First-principles data

Rb3H6TeO6Cl3 (space group R-3c) by r2SCAN → C11 38.4 GPa, C12 16.4 GPa, C13 12.5 GPa, C33 20.0 GPa, C44 6.2 GPa, C14 -0.8 GPa
Am(HF)(BF₄)₂F (space group P2₁/m) by r2SCAN → formation energy from the elements -3.15 eV/atom
K₃La₂DyTe₆ (space group C2/m) by r2SCAN+rVV10 → mean atomic volume 37.2 Å^3/atom
K₂AuOH (space group P2₁/m) by r2SCAN shifted to the HSE06 gap → direct-transition absorption onset at α = 1 × 10⁴ cm⁻¹ 3.16 eV, calculated onset–gap separation (E_onset − E_gap) 0.43 eV, direct-transition absorption onset at α = 10 × 10⁴ cm⁻¹ 3.19 eV, direct absorption coefficient at 589 nm 0.00 per μm, ideal solar cell efficiency η (thickness L = 0.5 μm, direct absorption) 2.6 %